First-principles data

At the r2SCAN meta-GGA level, Sr2YBiO6 [P21/c] shows a me* (9° from c*) of 0.62 mₑ, an electron effective mass along b of 0.64 mₑ and an electron effective mass at 9° from the a axis of 0.76 mₑ.